Computed values

Compound & Space group & System & Method & Result \\
\hline
C40 NbSi2 & P6222 & interstitial Si & r2SCAN & Si binding energy (one added atom) -2.78 eV; ΔV on adding one Si atom 23.2 Å3; change in total magnetization of the cell upon insertion of one Si atom 0.00 Bohr magnetons \\
Si: silicon with 1 B and 1 Si added, structure a98b33 & - & - & r2SCAN & total energy change from the initial state -0.45 eV \\
AlB2-type plutonium diboride & - & - & PBE & highest magnetic moment on any atom 3.96 Bohr magnetons; spontaneous magnetization 0.00 T; magnitude of the spin polarization at the Fermi level 0.0 %; ferromagnetic stabilization energy relative to the lowest competing magnetic order -167 meV per magnetic atom \\
rhombohedral B1 Cl2 Hf2 & R-3m, No. 166 & - & rev-vdW-DF2 & ρ 7.83 g/cc; D(E_F) 0.22 per eV per atom \\